W3MoC4 in Imm2, orthorhombic | MACE-MPA-0 (machine-learned potential) | min. optical phonon freq. at Γ (imag. as negative) 143.5 cm-1
cubic SrTiO3 in Pm-3m, cubic, -2% biaxial strain in the (001) plane | LDA | min. optical phonon freq. at Γ (imag. as negative) -133.8 cm-1 | average electronic part of the relative permittivity 6.324 [observed: unstrained SrTiO3 (perovskite, Pm-3m): electronic permittivity 5.2]
Co2NiAl in Fm-3m, at 6 GPa | SevenNet-l3i5 (machine-learned potential) | min. optical phonon freq. at Γ (imag. as negative) 243.4 cm-1
ZrTiTe4, isolated sheet, -1.2% biaxial strain in its plane | PET-OMat-S (machine-learned potential) | min. optical phonon freq. at Γ (imag. as negative) 61.68 cm-1
Föppl-structure LiO, +1.6% uniaxial strain along [11-20] | GGA-PBE | min. optical phonon freq. at Γ (imag. as negative) 124.2 cm-1 | average electronic part of the relative permittivity 3.155 | zero-frequency electronic refractive index (directional average) 1.776
SiGe in P-3m1, trigonal | GFN1-xTB (tight binding) | min. optical phonon freq. at Γ (imag. as negative) 51.16 cm-1
GeSi2 in P-3m1, trigonal, +3.6% biaxial strain in the (0001) plane, other dimensions held | MACE-MPA-0 (machine-learned potential) | min. optical phonon freq. at Γ (imag. as negative) 80.60 cm-1
YPbPS in P4/mmm, +2.4% biaxial strain in the (001) plane | SevenNet-0 (machine-learned potential) | min. optical phonon freq. at Γ (imag. as negative) 27.61 cm-1
TaNbAs2 in Imm2, orthorhombic | r²SCAN | min. optical phonon freq. at Γ (imag. as negative) 132.2 cm-1
Au2CuSn in P-6m2 | PET-OMat-S (machine-learned potential) (remark: doubtful: it relaxed to a cell whose proportions differ from the given one's by over 8%) | min. optical phonon freq. at Γ (imag. as negative) 63.96 cm-1
L10 NiFe in P4/mmm, +1% biaxial strain in the (001) plane | PET-OMat-S (machine-learned potential) | min. optical phonon freq. at Γ (imag. as negative) 204.6 cm-1
CdPt7 in Fm-3m, cubic | GFN1-xTB (tight binding) | min. optical phonon freq. at Γ (imag. as negative) 58.96 cm-1
Cu8S7Se in P3m1, trigonal | SevenNet-l3i5 (machine-learned potential) | min. optical phonon freq. at Γ (imag. as negative) 24.32 cm-1
Ba2TiNbO6 in P4/mmm, at 7.5 GPa | MACE-MPA-0 (machine-learned potential) | min. optical phonon freq. at Γ (imag. as negative) 99.85 cm-1
CdZnS2 in P3m1, on the lattice of CdZnSe2 | CHGNet 0.3.0+D3(BJ) (machine-learned potential) | min. optical phonon freq. at Γ (imag. as negative) 46.88 cm-1
TiMo in Cmmm, orthorhombic, -1.6% uniaxial strain along [010] | SevenNet-l3i5 (machine-learned potential) | min. optical phonon freq. at Γ (imag. as negative) 110.9 cm-1
antiperovskite Sc3InN in Pm-3m, -4.5% biaxial strain in the (001) plane, other dimensions held | PET-MAD-S 1.6 (machine-learned potential) | min. optical phonon freq. at Γ (imag. as negative) 173.8 cm-1
4H-GeC in P63mc, +1% biaxial strain in the (0001) plane | MACE-MPA-0 (machine-learned potential) | min. optical phonon freq. at Γ (imag. as negative) 109.2 cm-1
B2NAs in P-4m2, tetragonal, +0.5% biaxial strain in the (110) plane | GFN1-xTB (tight binding) | min. optical phonon freq. at Γ (imag. as negative) 309.1 cm-1
GeTi3O8 in C222, orthorhombic | GGA-PBEsol | min. optical phonon freq. at Γ (imag. as negative) 121.0 cm-1 | average electronic part of the relative permittivity 5.995 | zero-frequency electronic refractive index (directional average) 2.448
Ti2NbAl9 in C2/m, monoclinic | MACE-MPA-0 (machine-learned potential) | min. optical phonon freq. at Γ (imag. as negative) 142.9 cm-1
wurtzite CdS in P6_3mc, hexagonal | r²SCAN | min. optical phonon freq. at Γ (imag. as negative) 42.35 cm-1
SnCl4 in P2/c, monoclinic | PBE+D3(BJ) | min. optical phonon freq. at Γ (imag. as negative) 42.33 cm-1 | average electronic part of the relative permittivity 3.479 | zero-frequency electronic refractive index (directional average) 1.865
HgZnSbI in P3m1, trigonal | PBE+D3(BJ) | min. optical phonon freq. at Γ (imag. as negative) 12.51 cm-1
B1 LiCl, -1% biaxial strain in the (001) plane | PET-MAD-S 1.6 (machine-learned potential) | min. optical phonon freq. at Γ (imag. as negative) 168.8 cm-1
ScNbSi2 in Pmn2_1, orthorhombic, +1.2% biaxial strain in the (010) plane | GGA-PBEsol | min. optical phonon freq. at Γ (imag. as negative) 150.3 cm-1
Ba2PCl in R-3m | GGA-PBEsol | min. optical phonon freq. at Γ (imag. as negative) 74.77 cm-1
PtNiSi in F-43m, cubic | LDA | min. optical phonon freq. at Γ (imag. as negative) 201.7 cm-1
GaB3N2As2 in Amm2, orthorhombic | PET-OMat-S (machine-learned potential) | min. optical phonon freq. at Γ (imag. as negative) -334.8 cm-1
Mg2SnTe3 in Immm, orthorhombic | GGA-PBEsol | min. optical phonon freq. at Γ (imag. as negative) 54.84 cm-1
CeBrCl2 in Pm | PET-OMat-S (machine-learned potential) | min. optical phonon freq. at Γ (imag. as negative) 70.32 cm-1
lonsdaleite Si, +2.4% uniaxial strain along [0001], other dimensions held | modified Tersoff (force field) | min. optical phonon freq. at Γ (imag. as negative) 204.7 cm-1